Simulation summary

1. C solute at the Ir(111)∥bcc-Ta(110) CSL interface, one impurity atom per 0.77 nm², near-coincidence match of 6:5 surface cells, in-plane rotation 19.5°, misfit accommodated by straining the tantalum 0.8% and -1.3%: r²SCAN (remark: not checked against measurements; an idealized interface, with no sites tried inside the Ta) energy change on moving the solute from an interstitial site in bulk Ir to the most stable segregation site -2.68 eV
2. BaCu$_2$Ga (R$\bar{3}$m, #166), r²SCAN geometry: HSE resistivity–mean free path product for transport along a, constant-λ approximation 10.7 ×10⁻¹⁶ Ω m², product of bulk resistivity and electron mean free path for current along c, with constant mean free path 48.1 ×10⁻¹⁶ Ω m², ρλ (constant λ, from direction-averaged σ) 14.4 ×10⁻¹⁶ Ω m²
3. InGaZnO$_4$ in the amorphous phase, 12 non-hydroxyl O atoms (those within 4 Å of the defect) at interstitial H (charge -1; as a hydroxyl; nearest metals Zn at 2.3 Å, Ga at 2.3 Å, Ga at 2.5 Å, Ga at 2.6 Å and Zn at 2.9 Å): r²SCAN (remark: not checked against measurements; a learned potential made the glass; it may ionize in a larger cell; metals trap two of the electrons, and in HSE06 such forms are almost never as stable as charge +1; without the cell's charged background, about 0.2 eV higher per unit of positive charge) mean O 1s binding energy shift in the initial-state approximation, relative to the same atoms without the defect -0.06 eV
4. copper dialuminide (I4/mcm, #140), suspended (110)-oriented film, 0.99 nm in thickness,, 9 atomic planes thick, aluminum outermost on each side, initially 1.35 Å from the aluminum plane beneath, conduction along [1$\bar{1}$$\bar{1}$] at 300 K: r²SCAN (remark: not checked against measurements) Sharvin conductance per unit width 12.0 G₀/nm, ballistic conductance per unit area 0.936 ×10¹⁵ S/m², Sharvin conductance per unit area relative to the bulk value 0.980, conductivity normalised by its bulk value at the same constant τ 0.776
5. sinoite (disilicon dinitride oxide), O-on-N antisite, charge -2, spin 1/2, about C1 symmetry, nucleus: N with 3 Si at 1.71 to 1.82 Å, 1.82 Å from the atom with the most spin: HSE (remark: this charge is never the stable one) local p-channel spin population (PAW-sphere projection) 0.022 electrons
6. gaseous IrCp(CNMe), name: (cyclopentadienyl)(methyl isocyanide)iridium: binary-encounter-Bethe (BEB) theory on Hartree-Fock orbitals with an ωB97M-V threshold (remark: not checked against measurements; Hartree-Fock's electronic state may differ from DFT's; a ground state's spin is unsure) peak electron-impact TICS 23.9 Å², E(σ$_{max}$) for electron-impact ionization 73 eV
7. an isolated pair of neutral Ti and Fe atoms, lowest electronic state found, relative to the separate atoms: scalar-relativistic MP2 (remark: not checked against measurements; far from CCSD(T), as second order isn't enough) interaction energy at a separation of 1 Å 43.20 eV, interaction energy at a separation of 1.1 Å 19.08 eV, interaction energy at a separation of 1.2 Å 4.166 eV
8. alpha-quartz silica, O self-interstitial adjacent to an O self-interstitial, charge 0, spin 1, about C1 symmetry, nucleus: O with 2 Si at 1.60 to 1.61 Å, 2.47 Å from the atom with the most spin: r2SCAN on HSE06 geometries electric quadrupole interaction constant eQV_zz/h of O-17 -6.18 MHz, Voronoi spin population of the atom 0.002 electrons
9. rhombohedral lanthanum aluminate (R$\bar{3}$c, #167), N replacing O adjacent to Mg replacing Al, C1 geometry, q = +3: HSE06 at r2SCAN's lattice (remark: the defect has a further local mode, which wasn't calculated) ⟨d(N–O)⟩ over 2 O neighbors of the defect N 1.335 Å
10. polar orthorhombic (Pca21) Hf0.5Zr0.5O2 with Sr on 6.25% of the cation sites and compensating vacancies on 3.12% of the O sites, (001) film at 0% biaxial strain, one quasi-random Hf15Zr15Sr2O62 cell: r²SCAN (remark: not checked against measurements) a-axis length 5.290 Å, b lattice parameter 5.058 Å, c-axis length 5.128 Å
11. the gas-phase dissociative electron attachment e⁻ + CoI(CO)3 → Co(CO)3 + I⁻: PBE0-D3(BJ)//ωB97X-D3(BJ) (remark: not checked against measurements; a ground state's spin is unsure) thermodynamic threshold (T = 0 K) -0.55 eV
12. amorphous HfO2 with 6.7 OH per nm², reaction O-H* + Hf(MeCp)2Me2 → O-Hf(MeCp)2Me* + CH4 (Hf(MeCp)2Me2 = dimethylbis(methylcyclopentadienyl)hafnium) at a full inhibitor layer of bis(dimethylamino)dimethylsilane (bound by SiMe2(NMe2)2 + H* → SiC4H12N* + C2H7N; 1.7 per nm²), 1.19 nm² cell, gas at 10 Pa: transition-state theory on rev-vdW-DF2//r2SCAN+rVV10 (remark: not checked against measurements; crowded by its periodic images; one patch of a glass that a learned potential made; with estimated vibrations) Arrhenius activation energy referenced to the adsorbed state at 250 °C 1.84 eV, log10 k$_{fwd}$ (k$_{fwd}$ in s⁻¹, adsorbed reactant) at 250 °C -6.4
13. an O vacancy in amorphous In-Zn oxide (In:Zn = 1:5), mean over samples: r2SCAN + transition-state theory (remark: a learned potential made the glass; not checked against measurements) log10 defect diffusivity (cm²/s), 100 °C, E$_F$ at conduction band minimum, trapping at q = 0 -17.3, log10 defect diffusivity (cm²/s), 200 °C, E$_F$ at conduction band minimum, trapping at q = 0 -13.9, log10 defect diffusivity (cm²/s), 300 °C, E$_F$ at conduction band minimum, trapping at q = 0 -11.7, log10 defect diffusivity (cm²/s), 400 °C, E$_F$ at conduction band minimum, trapping at q = 0 -10.1
14. amorphous Al$_2$O$_3$ bearing 7.2 fluorine atoms per square nanometer, surface O atom (bonded to 3 Al, and to Ga of the adsorbate; 2.0 Å below the adsorbate-free surface's top heavy atom) beside intact adsorbed GaMe3, adsorbate coverage of 0.90 per nm²: HSE06 ΔSCF on r2SCAN+rVV10 geometries (remark: its lab check passed, but had no case like this; one small patch, and a learned potential made the glass; the surface is metastable, as it has a lower form; at best metastable, as a reacted form is lower; a bond of the surface opens) O 1s core ionization energy (relative to the vacuum level of the surface with no adsorbate, calibrated using one experimental peak) 538.64 eV, O 1s BE shift from the substrate signal 0.92 eV
15. amorphous In-Zn-O with In:Zn = 1:2, Zn atom (bonded to 3 O; 3.81 Å from the defect) at an O vacancy holding one H (charge -1; as H on metal; the missing O was bonded to 1 In and 2 Zn; nearest metals Zn at 1.8 Å, Zn at 2.0 Å, In at 2.2 Å, In at 3.2 Å and Zn at 3.3 Å): r²SCAN (remark: not checked against measurements; a learned potential made the glass; it may ionize in a larger cell; metals trap two of the electrons, and in HSE06 such forms are almost never as stable as charge +1; without the cell's charged background, about 0.2 eV higher per unit of positive charge; with the core hole its sign may differ) Zn 1s XPS binding energy shift (initial-state approximation) referenced to the mean of all Zn sites in the defect-free film 0.63 eV, initial-state Zn 1s core-level binding energy shift relative to the same atom in the defect-free structure -0.03 eV
16. gaseous Pb(NMe2)2: PBE0-D3(BJ) electric dipole moment 0.83 D, highest occupied molecular orbital (HOMO) energy -5.44 eV, calculated energy difference between the LUMO and the HOMO 3.89 eV, E$_{ZPE}$ 425.0 kJ/mol, standard molar entropy at 298 K 434 J/(mol K), harmonic vibrational frequency of the most intense IR band 2951 1/cm
17. initially bare Cu(110), after adsorbing 11.2 S per nm², 0.72 nm² cell: RPBE//r2SCAN+rVV10 (remark: a rebuilt layer, which a real surface needn't reach; r2SCAN+rVV10 missed its lab check on level shifts) work function 5.14 eV, Φ(modified) − Φ(unmodified) 0.85 eV
18. reaction SiFI* → SiF* + I* on tetragonal WSi2(112): non-spin-polarized r2SCAN+rVV10//rev-vdW-DF2 (remark: the same calculation in rev-vdW-DF2 missed its lab check; these minima needn't be the lowest) E$_{TS}$ − E$_{min}$, with min the local minimum just before the transition state 0.035 eV, reverse activation energy relative to the adjacent product-side local minimum 0.360 eV
19. splitting of chemisorbed SiO into oxygen and silicon adatoms on Mo(110) pre-covered by oxygen at 10.7 atoms/nm², lateral cell area: 1.12 nm²: r2SCAN+rVV10//rev-vdW-DF2 (remark: not checked against measurements; the layer has a lower arrangement that the search missed) reaction energy E$_{rxn}$, non-interacting separate adsorbates -0.41 eV
20. W_ad on free-standing ML WSi$_2$N$_4$: rev-vdW-DF2 (remark: not checked against measurements) defect formation energy in the neutral charge state, with the W chemical potential set by bcc W 8.37 eV
21. one added water molecule (whole or as two hydroxyls) in amorphous In-Ga oxide (In:Ga = 3:1), Fermi level at the conduction band minimum, against water vapour: r²SCAN (remark: a learned potential made the glass; not checked against measurements, and a related check on crystals missed; without dispersion) standard deviation over sites beside voids of the formation energy (charge 0, as two hydroxyls) 0.39 eV, standard deviation over sites beside voids of the formation energy (charge 0, as a whole molecule) 0.27 eV
22. nickel disilicide (Fm$\bar{3}$m, #225), suspended (111)-oriented film, 1.86 nm in thickness,, slab of 18 atomic planes cleaved to leave Si 0.78 Å above the underlying Ni plane on each face, conduction along [10$\bar{1}$] at 300 K: r²SCAN (remark: not checked against measurements) G$_{ball}$/W (ΔE$_F$ = -0.2 eV) 9.79 G₀/nm, G$_{ball}$/W (ΔE$_F$ = -0.1 eV) 11.3 G₀/nm, G$_{ball}$/W (ΔE$_F$ = +0.1 eV) 11.7 G₀/nm, G$_{ball}$/W (ΔE$_F$ = +0.2 eV) 12.8 G₀/nm
23. amorphous Ga-Zn oxide (Ga:Zn = 1:5), O atom (bonded to 1 Ga and 3 Zn; 3.37 Å from the defect) at interstitial H (charge -1; as H on metal; nearest metals Zn at 1.6 Å, Zn at 2.7 Å, Zn at 2.8 Å, Zn at 3.0 Å and Zn at 3.2 Å): r²SCAN (remark: not checked against measurements; a learned potential made the glass; usually not the lowest form at this charge; includes a lasting rearrangement of the glass; without the cell's charged background, about 0.2 eV higher per unit of positive charge; with the core hole its sign may differ) O 1s XPS binding energy shift (initial-state approximation) referenced to the mean of all O sites in the defect-free film 0.03 eV, initial-state O 1s core-level binding energy shift relative to the same atom in the defect-free structure 0.12 eV
24. hydroxylated anatase TiO2(001), with 4.7 terminal OH per nm², reaction O-H* + SiCl4 → O-SiCl3* + HCl (first ligand exchange), 1.28 nm² cell: r2SCAN+rVV10 change in zero-point energy from the separated reactants to the separated products -0.09 eV
25. pseudomorphic Ag film on the bare Ti-terminated TiN(111) surface, θ = 2 ML: r2SCAN+rVV10 (remark: the slab's magnetism may be an artefact) work function 4.20 eV, shortest distance between the first layer and substrate Ti atoms 2.87 Å, net atomic charge from Bader analysis, per first-layer atom -0.44 e, abs(μ$_{spin}$) per atom (Hirshfeld, top layer) 0.00 Bohr magnetons, first moment of the top layer's d-projected DOS relative to E$_F$ -4.28 eV
26. aqueous [Cu(C2H3N3)2]⁺, linear, singlet, ligand bound by 2 ring N, protonated at ring N ×2; ligand, in any protonation state: 1,2,4-triazole: B3LYP-D4/C-PCM with no outer waters bond distance d(N–H) for the H with the most positive atomic charge 1.021 Å, zero-point energy (ZPE) 326.2 kJ/mol, coordination number of the Cu center 2
27. zinc oxide (P6$_3$mc, #186), hexagonal wurtzite, shear plane (10$\bar{1}$1), shear direction [$\bar{1}$2$\bar{1}$0], cell otherwise free to deform: r²SCAN (remark: on a coarse k-mesh that may miss the band edges) band-gap energy at the highest point of the r2SCAN stress–strain curve 1.14 eV
28. gas-phase oxidative addition Ir(EtCp) + H2O → IrH(EtCp)(OH): PW6B95-D3(BJ)//ωB97X-D3(BJ) (remark: the same calculation in ωB97M-V missed its lab check on transition metals' reaction enthalpies; strong spin-orbit coupling is left out) ΔH$_{rxn}$ at 298 K -271.5 kJ/mol
29. Si (Fd-3m) with C on 0.781% of the Si sites (3.9×10²⁰ cm⁻³), periodic array of neutral dopants, at the undoped r2SCAN lattice, no spin-orbit coupling: r²SCAN (remark: not checked against measurements) number of delocalized host-band carriers per dopant atom 0.00
30. amorphous In-Ga-Zn-O (In:Ga:Zn = 2:1:1), In atom (neighbours O at 2.11, 2.17, 2.17, 2.18 and 2.21 Å; nearest metal Ga at 3.11 Å; 2.64 Å from the defect) at an O vacancy holding one H (charge 0; as H on metal; the missing O was bonded to 3 In and 1 Zn; nearest metals Ga at 1.7 Å, In at 1.8 Å, In at 2.3 Å, Zn at 2.9 Å and In at 3.6 Å): r²SCAN (remark: not checked against measurements; a learned potential made the glass; this method's Ga and In couplings were 30 to 70% too small in two measured radicals; the isotropic part lacks core polarization; this form is never the stable one in HSE06) ¹¹⁵In isotropic hyperfine coupling constant 135 MHz, ¹¹⁵In A-tensor principal value (smallest by absolute value) 131 MHz, ¹¹⁵In hyperfine coupling tensor principal component (intermediate in magnitude) 131 MHz, ¹¹⁵In HFCC (largest-magnitude principal component) 143 MHz
31. gas-phase formation of AlF$_2$I and HF from AlF$_3$ and HI by protonolysis: transition-state theory with Eckart tunneling on ωB97M-V//ωB97X-D3(BJ) (remark: this method missed its lab check on rates; overstated, as the saddle lies below the reactants) log10 per-collision reaction probability (HPL, 100 °C) -4.6, log10 per-collision reaction probability (HPL, 200 °C) -3.7, log10 per-collision reaction probability (HPL, 300 °C) -3.3, log10 per-collision reaction probability (HPL, 400 °C) -3.2
32. clean ruthenium (0001) surface, ordered monolayer of the carboxylic acid C5H10O2 (R-COOH → RCOO* + ½ H2, R = butyl), 3.97 molecules/nm², 1 per cell: optB88-vdW on rev-vdW-DF2 geometries (remark: not checked against measurements; noisy by about 0.05 eV) bare-substrate work function 5.32 eV